Computed values

URh2B2C (I4/mmm); r²SCAN; ΔEf -0.6 eV atom⁻¹
3R-tantalum disulphide (R3m, no. 160); vdW-DF-cx; ΔEf -1.1 eV atom⁻¹; vs lab value: TaS2 (phase not stated): formation enthalpy -354 kJ/mol, or -1.223 eV/atom (298.15 K)
ThIrIn5 (P4/mmm); r²SCAN; ΔEf -0.4 eV atom⁻¹
ZnInN (P4/nmm, no. 129); r2SCAN+rVV10; ΔEf 0.0 eV atom⁻¹
AgBiO2 (P21/m, no. 11); r²SCAN; ΔEf -0.9 eV atom⁻¹
CuTiS2 (R3m, no. 160); r2SCAN+rVV10; ΔEf -1.1 eV atom⁻¹
K2SnAs2S6 (P-3, no. 147); rev-vdW-DF2; ΔEf -0.7 eV atom⁻¹
cuprous iodide (P-3m1, no. 164), treated as non-magnetic; r2SCAN+D4; ΔEf -0.2 eV atom⁻¹; vs lab value: CuI (cubic, F-43m): formation enthalpy -68 kJ/mol (298 K)
Na2NiRuAs2 (P4/nmm, no. 129); r²SCAN; ΔEf -0.5 eV atom⁻¹
Ce3ThN4Te2 (P4mm, no. 99); r²SCAN; ΔEf -1.9 eV atom⁻¹
CaB3C2N (C2, no. 5); HSE; ΔEf -0.6 eV atom⁻¹
ZrFeP (Pnma); r²SCAN; ΔEf -1.0 eV atom⁻¹